Computed values

hexagonal SnGe (tin germanide) (space group P-6m2), uniaxially strained by +1.5% along [0001]; r²SCAN; volume per atom: 29.1 A^3/atom
rhombohedral K2ScTlI6 (potassium scandium thallium iodide) (space group R3); GGA-PBEsol; volume per atom: 43.0 A^3/atom
NbAl (space group Fd-3m); HSE; volume per atom: 16.6 A^3/atom
trigonal W3S5Se (space group P3m1); r2SCAN+D3(BJ); volume per atom: 18.4 A^3/atom
monoclinic Ba6Se3TeS2 (space group C2/m), (001)-plane biaxial strain: -1%; r²SCAN; volume per atom: 36.2 A^3/atom
tetragonal intermetallic Mg4LaGa3 (space group P4/mmm); HISS; volume per atom: 22.7 A^3/atom
Nb4RuAlC2 (space group P-6m2); GGA-PBEsol; volume per atom: 13.9 A^3/atom
TiZrCrRu (space group P4mm); r²SCAN; volume per atom: 16.0 A^3/atom
tetragonal intermetallic TiTaPtAl5 (space group P4/mmm); r²SCAN; volume per atom: 15.6 A^3/atom
Sc2In3GaN6 (space group C2/m); GGA-PBEsol; volume per atom: 11.6 A^3/atom
tetragonal intermetallic VSn3 (space group I4/mmm); r2SCAN+D3(BJ)-ATM; volume per atom: 22.8 A^3/atom
tetragonal Ag2ZnGeTe4 (space group I-42m); PET-OMat-S (machine-learned potential); volume per atom: 31.6 A^3/atom